DFT results

Formula  Case  Theory  Remark  Result
adsorbed Mo(C6H6)2 on Si-terminated Mo5Si3(110)  -  detailed balance with unit sticking on optB88-vdW//rev-vdW-DF2  the same calculation in rev-vdW-DF2 missed its lab check on binding energies  log10 k_des(200 °C) in s⁻¹ 4.4; log10 k_des(300 °C) in s⁻¹ 6.4; log10 k_des(400 °C) in s⁻¹ 7.8
slab of Si(100)-(2×1) with each dimer atom capped by one H and HF subsequently added at an areal density of 2.5 nm⁻²  recoil ejection of F from the surface, PKA: outermost F with 1 F–Si bond to the surface, direction: outward normal, cell: 1.18 nm², temperature: 0 K  r2SCAN  -  bond length d_F–Si to the substrate before the impulse 1.59 Å; Bader partial charge on the recoil fluorine atom before it is kicked -0.84 e